DFT (r2SCAN) run on Ag₃AuF₆ (No. 14) finished: electron density of states mass = 2.4 m_e, effective density of conduction states at 300 K = 9.3e+19 per cm³, distance to the next conduction band = 0.10 eV, hole mass = 6.6 m_e, hole density of states mass = 8.5 m_e, effective density of valence states at 300 K = 6.3e+20 per cm³
r²SCAN+rVV10 run on BiMgRb (No. 129) finished: mean electron effective mass = 0.10 m_e